First-principles data

- SiH4 adsorbed on 4H-SiC(0001), with one H on each top Si atom, coverage 1.02 per nm², intact: r2SCAN+rVV10 shortest non-bonded adsorbate Si to surface H distance 2.89 Å, maximum adsorption-induced Si–H bond length change 0.001 Å
- SiH3(NMe2) adsorbed on Si(100)-(2×1), with one H on each dimer atom, molecular adsorption, coverage 0.85 nm⁻²: r2SCAN+rVV10 shortest non-bonded adsorbate Si to surface H distance 2.90 Å, maximum adsorption-induced Si–H bond length change 0.019 Å
- SiH3(NiPr2) adsorbed on α-cristobalite SiO2(101) with 4.9 Si-CH3 per nm², coverage 0.61 per nm², intact: r2SCAN+rVV10 shortest non-bonded adsorbate Si to surface H distance 2.90 Å
- TiN(111) with 1 ML NH on the next N sites and adsorbed Si₂H₆, molecular adsorption, coverage 1.08 nm⁻²: r2SCAN+rVV10 (remark: an idealized termination) shortest non-bonded adsorbate Si to surface H distance 2.90 Å, largest Si-Si bond length change upon adsorption 0.014 Å, maximum adsorption-induced Si–H bond length change 0.002 Å
- SiH3(NMe2) adsorbed on Ge(100)-(2×1), with one H on each dimer atom, molecular adsorption, coverage 0.78 nm⁻²: r2SCAN+rVV10 shortest non-bonded adsorbate Si to surface H distance 2.92 Å
- SiH2(NEt2)2 adsorbed on Si0.5Ge0.5(100)-(2×1), with one H on each dimer atom, molecular adsorption, coverage 0.41 nm⁻²: r2SCAN+rVV10 (remark: one random arrangement of the alloy) shortest non-bonded adsorbate Si to surface H distance 2.77 Å